Simulation summary

[PBEsol ΔSCF on r2SCAN+rVV10 geometries] pristine Cu(111), surface Cu atom (bonded to 9 Cu, and to Si of the adsorbate; level with the adsorbate-free surface's top heavy atom; one of 2 alike) beside the adsorbed product of the step SiH3* → SiH2* + H* (earlier: SiH4 dissociates at its bond to H), areal coverage of 1.14 per square nanometer (remark: its lab check passed, but had no case like this; the product may have lower forms): core-level Cu 2p3/2 binding energy (from the Fermi level, calibrated to one measured line) = 933.03 eV, core-level Cu 2p3/2 binding-energy shift (relative to the substrate's own line) = 0.22 eV